cubic AcSCl [F-43m], -0.5% (111) biaxial strain by BEEF-vdW => energy relative to the unstrained structure 0.356 meV per atom, average in-plane normal stress (+ tensile, − compressive) -0.328 GPa
triclinic CuAlCOCl4 [P-1], +1% [100] uniaxial strain by PET-OMat-S+D3(BJ) (machine-learned potential) => energy relative to the unstrained structure 0.008 meV per atom, applied uniaxial stress (σ > 0 for tension) 0.020 GPa
cinnabar HgTe, +2% (11-20) biaxial strain by optB88-vdW => energy relative to the unstrained structure 3.588 meV per atom, average in-plane normal stress (+ tensile, − compressive) 0.862 GPa
orthorhombic RuB2, -1% (100) biaxial strain by MACE-MPA-0 (machine-learned potential) => energy relative to the unstrained structure 3.652 meV per atom, average in-plane normal stress (+ tensile, − compressive) -6.635 GPa